Task: estimate the optB86b-vdW result for ScSi₃ in Pm3̄m (remark: doubtful).
Answer: density of states within about 0.2 eV of the Fermi energy 0.449 states/eV per atom and ⟨vF⟩ 6.962 10⁵ m/s

Q: What does DFT-LDA give for simple cubic bismuth?
A: The density of states within about 0.2 eV of the Fermi energy is 0.532 states/eV per atom and the ⟨vF⟩ is 17.53 10⁵ m/s.

Task: estimate the rVV10 result for PtNiGeSi in Pmn2₁ (+3% axial strain in the [010] direction).
Answer: density of states within about 0.2 eV of the Fermi energy 0.272 states/eV per atom

Q: What does DFT (PBEsol) give for TiTaRu₂ in P4/mmm?
A: The density of states within about 0.2 eV of the Fermi energy is 0.776 states/eV per atom and the ⟨vF⟩ is 3.301 10⁵ m/s.

Q: What does DFT (PBEsol) give for Hf₃TiVN₅ in Imm2 (+2% axial strain in the [010] direction) (remark: doubtful)?
A: The density of states within about 0.2 eV of the Fermi energy is 0.543 states/eV per atom.

Task: estimate the PBE+SOC result for tungsten digermanide (WGe₂) in I4/mmm (+0.75% axial strain in the [001] direction).
Answer: density of states within about 0.2 eV of the Fermi energy 0.290 states/eV per atom and ⟨vF⟩ 4.550 10⁵ m/s

Q: What does r²SCAN+rVV10 give for L12 NbRu₃ (P = 5 GPa)?
A: The density of states within about 0.2 eV of the Fermi energy is 1.019 states/eV per atom and the ⟨vF⟩ is 5.297 10⁵ m/s.

Q: What does vdW-DF give for WSnSeTe3 in P3m1?
A: The density of states within about 0.2 eV of the Fermi energy is 0.335 states/eV per atom.

Q: What does DFT (PBE) give for ZrSiH₃ in Cmcm?
A: The density of states within about 0.2 eV of the Fermi energy is 0.165 states/eV per atom.

Task: estimate the DFT (PBEsol) result for FeNiB₂ in Amm2 (+2% axial strain in the [010] direction).
Answer: density of states within about 0.2 eV of the Fermi energy 0.442 states/eV per atom, ⟨vF⟩ 3.104 10⁵ m/s, spin polarization near EF 5.40 %, maximum local spin moment 0.992 μ_B, E(ε) − E(0) 2.270 meV/atom and axial stress under uniaxial loading (tensile positive) 4.675 GPa

Q: What does PBE+D3(BJ) give for SnMoS₂Se₂ in P3m1?
A: The density of states within about 0.2 eV of the Fermi energy is 0.244 states/eV per atom.

Task: estimate the revPBE result for IrNiGe2 in Pmn21 (+1% biaxial strain in the (001) plane) (remark: doubtful).
Answer: density of states within about 0.2 eV of the Fermi energy 0.204 states/eV per atom

Q: What does AM05 give for La2NiTiO6 in P4/mmm?
A: The density of states within about 0.2 eV of the Fermi energy is 0.202 states/eV per atom.

Q: What does WC give for a free-standing 2D crystal of VNbS₄ (uniaxial strain of +2% parallel to the shortest primitive vector, no Poisson relaxation)?
A: The density of states within about 0.2 eV of the Fermi energy is 0.539 states/eV per atom, the spin polarization near EF is -34.05 % and the maximum local spin moment is 0.910 μ_B.

Q: What does rSCAN give for HgRuP₂ in R3m?
A: The density of states within about 0.2 eV of the Fermi energy is 0.745 states/eV per atom and the ⟨vF⟩ is 3.968 10⁵ m/s.

Task: estimate the PBE+D3(BJ) result for silver aluminium telluride (AgAlTe₂) in Amm2 (P = 0.5 GPa).
Answer: density of states within about 0.2 eV of the Fermi energy 0.241 states/eV per atom and ⟨vF⟩ 9.044 10⁵ m/s

Task: estimate the DFT-LDA result for ε-Ti2N in P42/mnm (-3% uniaxial strain along [100]).
Answer: density of states within about 0.2 eV of the Fermi energy 0.474 states/eV per atom, E(ε) − E(0) 7.231 meV/atom and axial stress under uniaxial loading (tensile positive) -6.480 GPa

Task: estimate the vdW-DF-cx result for VSSe in P-6m2 (spins alternating (0001) planes).
Answer: density of states within about 0.2 eV of the Fermi energy 0.622 states/eV per atom, spin polarization near EF 29.01 %, maximum local spin moment 0.734 μ_B and ΔE with respect to the FM-initialized state 3.20 meV per V atom

Q: What does DFT (PBE) give for Ti₂PdNiSi₄ in Pm (+6.75% [010]/[001] shear strain)?
A: The density of states within about 0.2 eV of the Fermi energy is 0.331 states/eV per atom.

Task: estimate the vdW-DF-cx result for ZrSi₂CGe₂ in Imm2 (remark: doubtful).
Answer: density of states within about 0.2 eV of the Fermi energy 0.321 states/eV per atom

Task: estimate the PBEsol+SOC result for CsCl-type InY.
Answer: density of states within about 0.2 eV of the Fermi energy 0.540 states/eV per atom and ⟨vF⟩ 4.357 10⁵ m/s

Q: What does DFT (PBEsol) give for Li2FeCuO4 in I-4m2 (-1.5% uniaxial strain along [001])?
A: The density of states within about 0.2 eV of the Fermi energy is 0.548 states/eV per atom, the spin polarization near EF is -21.96 %, the maximum local spin moment is 2.801 μ_B, the E(ε) − E(0) is 0.647 meV/atom and the axial stress under uniaxial loading (tensile positive) is -1.601 GPa.

Q: What does vdW-DF-C09 give for Ge2In2STe4 in R3m (on the lattice of Ge2Bi2STe4)?
A: The density of states within about 0.2 eV of the Fermi energy is 0.309 states/eV per atom.

Task: estimate the PW91 result for NbMoRu₆ in P6̄m2.
Answer: density of states within about 0.2 eV of the Fermi energy 1.242 states/eV per atom